First-principles data

Formula  Symmetry  Case  Functional  Result
ZrFeSb  P6₃mc, No. 186  -  DFT (PBEsol)  lattice constant a 4.304 Å; lattice constant c 6.645 Å; density 8.375 g/cm³; mean distance to the nearest neighbour 2.612 Å; shortest distance between two atoms 2.579 Å
PtV₂S₆  -  tin dopant on a vanadium site (Sn_V) in a sheet, 1 of 6 replaced  DFT (r2SCAN)  lattice constant a 3.171 Å; lattice constant b 18.02 Å; height between the outermost atoms 3.673 Å; mean distance from the doped site to its 7 nearest neighbours 2.607 Å; change in area per atom 3.802 %